We ran r2SCAN on Pd$_2$Pt$_5$Au$_3$Ag intermetallic [Cm, no. 8] and found that its V/N is 16.0 Å3/atom.

When nickel palladium selenide (NiPdSe$_2$) [Pnnm, no. 58] is calculated with SevenNet-l3i5 (machine-learned potential), the V/N is 17.5 Å3/atom.